Simulation summary

r2SCAN+rVV10 run on (132)-oriented Sb2F13 surface (P-1, no. 2), terminated by a half layer of F, with F (out of Sb2F9), 2 F, a half layer of F, Sb2F8 (out of Sb2F9) and 2 F beneath (remark: The work function lies outside the usual range, so it may be wrong) finished: work function = 10.35 eV
r2SCAN run on (001)-oriented BaRh2GaGe surface (I4mm, no. 107), terminated by a half layer of Ba, with Ga beneath finished: work function = 1.53 eV